PdPtAgGa (I4/mmm), -1% biaxial strain in the (001) plane; r²SCAN+D3(BJ)+SOC; volume 15 Å³/atom